First-principles data

antipolar o-Hf0.5Zr0.5O2 (100) film (Pbca, freestanding, 6 cation layers thick), indices defined for lattice constants 10.0, 5.2, 5.1 Å, hafnium and zirconium occupying alternate planes, double-sided adsorption with 2 NH3 per side in a 27 Å² cell / r2SCAN on r2SCAN+rVV10 geometries (remark: not checked against measurements; sensitive to the arrangement of H) / magnitude of the vacuum-level offset between the two faces: 0.00 eV